gallium bismuthide [P4/nmm, #129]
functional: DFT-PBE
unit cell dimension a: 4.688 angstrom
unit-cell edge length c: 5.012 angstrom
crystal density: 8.401 g/cc
average nearest-neighbour interatomic distance: 2.977 angstrom
mean Bi–neighbor distance (4 nearest neighbors): 2.977 angstrom

Mg5ZnO6 [P31m]
functional: DFT-PBE
unit cell dimension a: 5.720 angstrom
unit-cell edge length c: 5.163 angstrom